Computed values

PBEsol ΔSCF on r²SCAN+rVV10 geometries run on distorted cubic TaN(100) without adsorbates, surface Ta atom (bonded to 5 N, and to Si of the adsorbate; 0.6 Å below the adsorbate-free surface's top heavy atom) beside reacted SiH2I2 (split into H2ISi (on Ta) and I (on Ta)), coverage 0.65 per nm² (remark: its lab check passed, but had no case like this; the thin slab distorts; the surface is metastable, as it has a lower form; the slab is probably too thin, so it may be 0.4 eV off; other products may be lower) finished: EB(Ta 4f7/2) − EB(substrate Ta 4f7/2) = -0.33 eV